When Ti2CSi (No. 25) ((001) in-plane biaxial strain of +2.4%, no out-of-plane cell relaxation) is calculated with DFT (PBEsol), the ⟨d_NN⟩ is 2.289 Å, the minimum first-shell distance around Ti is 2.120 Å and the maximum first-shell Ti–neighbour separation r_max is 2.239 Å.

When GeSi9 (Imm2) (+4.5% shear strain between [100] and [001]) is calculated with DFT (PBEsol), the ⟨d_NN⟩ is 2.340 Å, the minimum first-shell distance around Ge is 2.366 Å and the maximum first-shell Ge–neighbour separation r_max is 2.411 Å.

When Pt3Ag (No. 221) (in the CuPt3 lattice) is calculated with DFT (PBE), the ⟨d_NN⟩ is 2.754 Å and the mean distance between the silver site and the 12 closest atoms is 2.754 Å.

When SnZrHfS6 (No. 156) ((0001) in-plane biaxial strain of +2.25%, no out-of-plane cell relaxation) is calculated with PBE+D3(BJ), the ⟨d_NN⟩ is 2.578 Å, the minimum first-shell distance around Hf is 2.562 Å and the maximum first-shell Hf–neighbour separation r_max is 2.562 Å.

We ran DFT (PBE) on AlCu7Ag8 (No. 156) ([11-20] axis strained by +1.5%, remaining dimensions unchanged) and found that its ⟨d_NN⟩ is 2.695 Å, its minimum first-shell distance around Al is 2.556 Å and its maximum first-shell Al–neighbour separation r_max is 2.861 Å.

We ran DFT (PBE) on BaPbTi2O6 (P4/mmm) (on the lattice of SrPbTi2O6) and found that its ⟨d_NN⟩ is 2.134 Å and its mean distance between the barium site and the 12 closest atoms is 2.812 Å.

We ran DFT (PBEsol) on SnInAgCu (No. 156) ((10-10) in-plane biaxial strain of +3%, no out-of-plane cell relaxation) and found that its ⟨d_NN⟩ is 2.640 Å, its minimum first-shell distance around Cu is 2.603 Å and its maximum first-shell Cu–neighbour separation r_max is 2.754 Å.

We ran r2SCAN meta-GGA on Al2SrB2O7 (No. 155) (in the BaAl2B2O7 lattice) and found that its ⟨d_NN⟩ is 1.570 Å and its mean distance between the strontium site and the 6 closest atoms is 2.666 Å.

We ran r2SCAN meta-GGA on yttrium orthophosphate (YPO4) (No. 141) (in the YAsO4 lattice) and found that its ⟨d_NN⟩ is 1.700 Å and its mean distance between the phosphorus site and the 4 closest atoms is 1.559 Å.

When LaYNb2O8 (C2) (+2.25% shear strain between [001] and [010]) is calculated with DFT (PBE), the ⟨d_NN⟩ is 1.969 Å, the minimum first-shell distance around Nb is 1.857 Å and the maximum first-shell Nb–neighbour separation r_max is 1.913 Å.

When SnGeO4 (Cmmm) (+1.6% uniaxial strain along [100], other dimensions held) is calculated with DFT (PBE), the ⟨d_NN⟩ is 1.970 Å, the minimum first-shell distance around Sn is 2.066 Å and the maximum first-shell Sn–neighbour separation r_max is 2.111 Å.

We ran DFT (PBEsol) on RuZrSi (No. 189) (applied [1-100]–[11-20] shear of +6.75%) and found that its ⟨d_NN⟩ is 2.542 Å, its minimum first-shell distance around Zr is 2.687 Å and its maximum first-shell Zr–neighbour separation r_max is 3.104 Å.

We ran DFT (PBEsol) on a sheet of VPO3 (remark: doubtful) and found that its ⟨d_NN⟩ is 1.664 Å, its vertical distance between the top and bottom atoms is 2.843 Å, its cell length a is 4.647 Å and its mean distance between the vanadium site and the 6 closest atoms is 2.119 Å.

When a 2D sheet of MoTaTe4 is calculated with DFT (PBE), the ⟨d_NN⟩ is 2.755 Å, the vertical distance between the top and bottom atoms is 3.783 Å, the cell length a is 3.604 Å, the b-axis length is 6.240 Å and the mean distance between the tantalum site and the 6 closest atoms is 2.797 Å.

When GeNiSi (No. 216) (in the CoNiSi lattice) is calculated with DFT (PBEsol), the ⟨d_NN⟩ is 2.291 Å and the mean distance between the germanium site and the 4 closest atoms is 2.291 Å.

We ran DFT (PBE) on W4GaS8 (F-43m) (+1.5% biaxial strain in the (001) plane, other dimensions held) and found that its ⟨d_NN⟩ is 2.361 Å, its minimum first-shell distance around S is 2.353 Å and its maximum first-shell S–neighbour separation r_max is 2.637 Å.

When TaHfSSe3 (No. 156) (in the HfVSSe3 lattice) is calculated with PBE+D3(BJ), the ⟨d_NN⟩ is 2.589 Å and the mean distance between the tantalum site and the 6 closest atoms is 2.603 Å.

When PbNiCoMn (No. 216) (in the MnCoNiSn lattice) is calculated with DFT (PBE), the ⟨d_NN⟩ is 2.614 Å and the mean distance between the lead site and the 8 closest atoms is 2.614 Å.

When Co2PI (No. 187) (in the Mn2PI lattice) is calculated with DFT (PBE), the ⟨d_NN⟩ is 2.484 Å and the mean distance between the cobalt site and the 4 closest atoms is 2.357 Å.

When BST 50/50 (BaSrTi2O6) (No. 107) (applied [001]–[100] shear of +4.5%) is calculated with DFT (PBE), the ⟨d_NN⟩ is 2.037 Å, the minimum first-shell distance around Sr is 2.676 Å and the maximum first-shell Sr–neighbour separation r_max is 3.110 Å.

We ran DFT (PBE) on PtCoGeSi (No. 4) ([100] axis strained by +2.4%, remaining dimensions unchanged) and found that its ⟨d_NN⟩ is 2.403 Å, its minimum first-shell distance around Pt is 2.387 Å and its maximum first-shell Pt–neighbour separation r_max is 2.983 Å.

When a 2D sheet of zirconium(IV) telluride (ZrTe2) (biaxially strained in plane by -1.5%) is calculated with DFT (PBEsol), the ⟨d_NN⟩ is 2.873 Å, the vertical distance between the top and bottom atoms is 3.684 Å, the minimum first-shell distance around Zr is 2.873 Å and the maximum first-shell Zr–neighbour separation r_max is 2.873 Å.

We ran DFT (PBEsol) on CoPtO2 (No. 166) ((11-20) in-plane biaxial strain of +1.5%, no out-of-plane cell relaxation) and found that its ⟨d_NN⟩ is 1.930 Å, its minimum first-shell distance around Pt is 2.016 Å and its maximum first-shell Pt–neighbour separation r_max is 2.016 Å.

When a 2D sheet of lead sulphide (PbS) is calculated with r2SCAN meta-GGA, the ⟨d_NN⟩ is 2.660 Å, the vertical distance between the top and bottom atoms is 2.859 Å, the cell length a is 4.217 Å and the mean distance between the lead site and the 3 closest atoms is 2.879 Å.

When SnGe3HfSiN8 (No. 6) ([100] axis strained by +1.5%, remaining dimensions unchanged) is calculated with DFT (PBE), the ⟨d_NN⟩ is 1.870 Å, the minimum first-shell distance around Ge is 1.859 Å and the maximum first-shell Ge–neighbour separation r_max is 1.948 Å.

When In2Mg5 (No. 12) ((100) in-plane biaxial strain of +3%, no out-of-plane cell relaxation) is calculated with DFT (PBEsol), the ⟨d_NN⟩ is 3.005 Å, the minimum first-shell distance around Mg is 2.985 Å and the maximum first-shell Mg–neighbour separation r_max is 3.882 Å.

As measured, Fe (Im-3m) has a = 2.86 Å. When bcc elemental iron is calculated with DFT (PBE), the ⟨d_NN⟩ is 2.463 Å, the cell length a is 2.844 Å and the mean distance between the iron site and the 8 closest atoms is 2.463 Å.

We ran r2SCAN meta-GGA on Sn3Si (No. 115) ([110] axis strained by +1.6%, remaining dimensions unchanged) and found that its ⟨d_NN⟩ is 2.702 Å, its minimum first-shell distance around Si is 2.665 Å and its maximum first-shell Si–neighbour separation r_max is 2.665 Å.

When skutterudite rhodium triantimonide ((001) in-plane biaxial strain of +2.4%, no out-of-plane cell relaxation) is calculated with DFT-LDA, the ⟨d_NN⟩ is 2.628 Å, the minimum first-shell distance around Sb is 2.613 Å and the maximum first-shell Sb–neighbour separation r_max is 3.022 Å.

When Ti2NbHfO8 (No. 8) ((100) in-plane biaxial strain of +1.6%, no out-of-plane cell relaxation) is calculated with DFT (PBEsol), the ⟨d_NN⟩ is 1.924 Å, the minimum first-shell distance around Hf is 2.005 Å and the maximum first-shell Hf–neighbour separation r_max is 2.268 Å.

We ran r2SCAN meta-GGA on CuInGeSe4 (I-4) (+2% biaxial strain in the (001) plane, other dimensions held) and found that its ⟨d_NN⟩ is 2.434 Å, its minimum first-shell distance around Se is 2.393 Å and its maximum first-shell Se–neighbour separation r_max is 2.635 Å.

We ran DFT (PBEsol) on a sheet of MgHgCl4 and found that its ⟨d_NN⟩ is 2.538 Å, its vertical distance between the top and bottom atoms is 3.047 Å, its cell length a is 3.726 Å, its b-axis length is 13.12 Å and its mean distance between the mercury site and the 6 closest atoms is 2.672 Å.